{"compound": "CaB2Se4", "space_group": "Cccm", "method": "HISS+SOC", "mean electron mass [m_e]": 0.48}
{"compound": "Ti2Ag4SeSTe4", "space_group": "Cm, #8", "method": "r²SCAN+SOC", "remark": "doubtful: the gap is so narrow that the bands may be inverted", "mean electron mass [m_e]": 0.64}
{"compound": "Sr2MgB2S6", "space_group": "C2/m", "method": "r²SCAN+D3(BJ)", "mean electron mass [m_e]": 0.82}
{"compound": "HfBaS3", "space_group": "C2/m, #12", "method": "r²SCAN+SOC", "mean electron mass [m_e]": 0.32}
{"compound": "Ag2KCs3P2", "space_group": "Pm, #6", "method": "r2SCAN", "remark": "doubtful", "mean electron mass [m_e]": 0.45}
{"compound": "Li3InAl2Se6", "space_group": "I-4", "method": "r2SCAN", "mean electron mass [m_e]": 0.34}
{"compound": "GaAl2B2As5", "space_group": "R3m", "method": "HLE17", "mean electron mass [m_e]": 0.10}
{"compound": "GaNaCs2I4", "space_group": "P2/m, #10", "method": "HSE06", "mean electron mass [m_e]": 0.55}
{"compound": "SnIrZrLi", "space_group": "F-43m, #216", "method": "WC", "mean electron mass [m_e]": 0.54}
{"compound": "AlGaB2N4", "space_group": "Pm, #6", "method": "LDA", "mean electron mass [m_e]": 0.79}
{"compound": "InLaS2", "space_group": "R-3m, #166", "method": "TM", "mean electron mass [m_e]": 1.13}
{"compound": "Na2LiVS2Se2", "space_group": "P2", "method": "HSE06", "mean electron mass [m_e]": 2.21}
{"compound": "ZnNa2SiSe4", "space_group": "I-42m, #121", "method": "r²SCAN+D3(BJ)", "mean electron mass [m_e]": 0.40}
{"compound": "HgMgS2", "space_group": "R-3m, #166", "method": "r2SCAN", "mean electron mass [m_e]": 0.29}
{"compound": "TaCsOBrCl3", "space_group": "P1, #1", "method": "PBEsol", "remark": "doubtful", "mean electron mass [m_e]": 2.11}
{"compound": "Nb2CaO6", "space_group": "C2/m, #12", "method": "PBEsol", "mean electron mass [m_e]": 1.17}
{"compound": "NaLi2F3", "space_group": "Immm", "method": "r²SCAN+SOC", "mean electron mass [m_e]": 0.68}
{"compound": "IrBaAgH6", "space_group": "F-43m, #216", "method": "TASK", "mean electron mass [m_e]": 0.74}
{"compound": "SnZrBa2O6", "space_group": "P4/mmm, #123", "method": "PBEsol", "mean electron mass [m_e]": 0.31}
{"compound": "Ga2TeSe", "space_group": "R3m, #160", "method": "r²SCAN+D3(BJ)", "remark": "doubtful", "mean electron mass [m_e]": 0.14}
{"compound": "PbCaNa2Br6", "space_group": "R3, #146", "method": "r2SCAN", "mean electron mass [m_e]": 1.22}
{"compound": "ScCuOS", "space_group": "R-3m", "method": "PBEsol", "mean electron mass [m_e]": 1.31}
{"compound": "SnSi4C5", "space_group": "I-4m2, #119", "method": "r2SCAN", "mean electron mass [m_e]": 0.30}
{"compound": "Mg2CdZnO4", "space_group": "P-4m2", "method": "r2SCAN", "mean electron mass [m_e]": 0.29}